[PBEsol ΔSCF on r2SCAN+rVV10 geometries] α-cristobalite SiO2(101) with 4.9 single silanols per nm², O atom (in a molecule with no bond to the surface; bonded to C and Si; accepting an H bond from O) of intact adsorbed SiMe3(OMe), coverage 0.61 per nm² (remark: its lab check passed, but had no case like this): O 1s BE (vs. E_vac of the adsorbate-free surface, one-point calibration to experiment) = 538.10 eV, O 1s core-level shift with respect to the substrate line = 0.15 eV
[PBEsol ΔSCF on r2SCAN+rVV10 geometries] hydroxylated monoclinic HfO2(-111), with 2.3 terminal OH, 2.3 bridging OH and 2.3 H2O per nm², O atom (in CHO2; bonded to C; accepting 3 H bonds from O) of reacted HCOOH (split into CHO2 (on Hf) and H (on O)), coverage 0.76 per nm² (remark: its lab check passed, but had no case like this; other products may be lower): O 1s BE (vs. E_vac of the adsorbate-free surface, one-point calibration to experiment) = 536.98 eV, O 1s core-level shift with respect to the substrate line = 2.09 eV